Zr3Ir2RhGa3(10-10) slab in P-62m, hexagonal, 6.2 Å film; PET-OMat-S (machine-learned potential); surface energy per unit area 1.9 J/m^2
Ca2BN2F(001) slab in Pnma, orthorhombic, 14.9 Å film; WC (remark: doubtful: it includes the strain energy of another functional's geometry); surface energy per unit area 0.9 J/m^2
Sr2RuCuO6(100) slab in I4/m, tetragonal, 10.5 Å film; PBEsol; surface energy per unit area 0.9 J/m^2
MgY2S3 in P-3m1, (11-20) surface, 7.6 Å film; PET-OMAD-S (machine-learned potential); surface energy per unit area 1.1 J/m^2
NbFe3Ga2 in P-3m1, (10-10) surface, 7.1 Å film; r²SCAN (remark: doubtful); surface energy per unit area 1.8 J/m^2
Tl2ReCl6(111) slab in Fm-3m, cubic, 22.5 Å film; r²SCAN (remark: not the ground state); surface energy per unit area 0.1 J/m^2
Ca2PdCuAl4(010) slab in Amm2, orthorhombic, 6.2 Å film; vdW-DF2 (remark: doubtful: it includes the strain energy of another functional's geometry); surface energy per unit area 0.9 J/m^2
NbAs2 in C2/m, (100) surface, 12.2 Å film; r²SCAN; surface energy per unit area 1.5 J/m^2
Hf5TaRu6(001) slab in Immm, orthorhombic, 13.6 Å film; PET-MAD-S 1.6 (machine-learned potential); surface energy per unit area 2.3 J/m^2
Ti2Te(110) slab in I4/mmm, tetragonal, 12.3 Å film; PET-MAD-S 1.6 (machine-learned potential); surface energy per unit area 1.1 J/m^2
Ag4SiO4 in P42/n, (001) surface, 4.6 Å film; PBEsol; surface energy per unit area 0.6 J/m^2
V5Au in Cmmm, (100) surface, 6.5 Å film; WC (remark: doubtful: it includes the strain energy of another functional's geometry); surface energy per unit area 2.8 J/m^2
OsBiSe(010) slab in P2_1/c, monoclinic, 12.8 Å film; TPSS (remark: doubtful: it includes the strain energy of another functional's geometry); surface energy per unit area 0.9 J/m^2
SnSi3C(11-20) slab in R3m, rhombohedral, 5.5 Å film; r²SCAN; surface energy per unit area 0.9 J/m^2
Ca6ZnGa(100) slab in I4/mmm, tetragonal, 7.8 Å film; r²SCAN; surface energy per unit area 0.6 J/m^2
LuB12 in Fm-3m, (001) surface, 11.1 Å film; r²SCAN; surface energy per unit area 4.0 J/m^2
Sc3Pt2Ga3(10-10) slab in P-62m, hexagonal, 12.2 Å film; HSE06 (remark: doubtful: it includes the strain energy of another functional's geometry); surface energy per unit area 1.7 J/m^2
Ir3Co4 in I4/mmm, (001) surface, 12.2 Å film; PBEsol; surface energy per unit area 3.2 J/m^2
Mn2Fe5Co(11-20) slab in P-6m2, hexagonal, 3.7 Å film; MEAM (force field); surface energy per unit area 2.2 J/m^2
Cs2PoCl2Br4(101) slab in I4/mmm, tetragonal, 6.3 Å film; r2SCAN+SOC (remark: doubtful: it includes the strain energy of another functional's geometry); surface energy per unit area 0.1 J/m^2
TiNiGeSi(100) slab in Pmn2_1, orthorhombic, 7.7 Å film; LDA (remark: doubtful: it includes the strain energy of another functional's geometry); surface energy per unit area 1.6 J/m^2
Au4Cu4Sn(001) slab in I4/m, tetragonal, 8.7 Å film; r²SCAN (remark: doubtful: it includes the strain energy of another functional's geometry); surface energy per unit area 0.9 J/m^2
BaSbAs(010) slab in P2_1/m, monoclinic, 4.3 Å film; HSE06 (remark: doubtful: it includes the strain energy of another functional's geometry); surface energy per unit area 0.5 J/m^2
KIrSe2(11-20) slab in R-3m, rhombohedral, 11.6 Å film; PET-OMAD-S (machine-learned potential); surface energy per unit area 0.9 J/m^2